A neutral Si vacancy (site 7 of 10) in SnSi10C (Pm) (48-atom cell) was studied in HSE06 (remark: doubtful: the moment doesn't fit the electron count, so bands are partly filled on this k-mesh), where its net spin magnetization integrated over the cell equals 0.500 μB and its highest spin moment of any atom equals 0.099 μB.
The point defect N_i^{0} in monoclinic GaIn6N8Sc (C2/m) (cell size N_atoms = 32) was studied in BEEF-vdW, where its net spin magnetization integrated over the cell equals 1 μB and its highest spin moment of any atom equals 0.255 μB.
The point defect Nb_Sn in monoclinic O6SnTa2 (C2/c) (site fraction 1/4) was studied in PBEsol, where its net spin magnetization integrated over the cell equals 3 μB and its highest spin moment of any atom equals 0.879 μB.
The point defect Ni_Cd in stannite CdCu2GeTe4 (site fraction 1/4) was studied in PBEsol (remark: doubtful: the moment doesn't fit the electron count, so bands are partly filled on this k-mesh), where its net spin magnetization integrated over the cell equals 0.592 μB and its highest spin moment of any atom equals 0.228 μB.
Within PBEsol+U, Ce substituting for Ca in CaAl2O4 (P21/m) (1 in 4) is found to have a net spin magnetization integrated over the cell of 2 μB and a highest spin moment of any atom of 1.215 μB.
Cu substituting for Ni in LiZrNiIn (F-43m) (1 in 8) was studied in HSE06 (remark: doubtful), where its net spin magnetization integrated over the cell equals 0.492 μB and its highest spin moment of any atom equals 0.062 μB.
Within WC, V substituting for Cd in chalcopyrite CdGeP2 (I-42d) (25% V) is found to have a net spin magnetization integrated over the cell of 3 μB and a highest spin moment of any atom of 1.988 μB.
The point defect Se_O (site 1 of 2) in Rh2O3(II)-type Fe2O3 (site fraction 1/24) was studied in HSE06 (remark: doubtful: the run may have ended in a false, metastable or unconverged electronic or spin state), where its net spin magnetization integrated over the cell equals 64 μB.